DFT results

Crystal  Space group  Method  Mean electron effective mass [electron masses]
Zr2SnHfO8  I-42m  DFT-PBE  0.72